DFT results

Compound, Space group, Functional, Energy of cohesion [eV per atom]
CsSbS2, P21/c, r2SCAN meta-GGA, 3.15